| crystal | space group | theory | largest single-site spin moment (m$_{max}$) [μ_B] |
|---|---|---|---|
| Fe2S3N | Cc | DFT-HSE06 | 0.971 |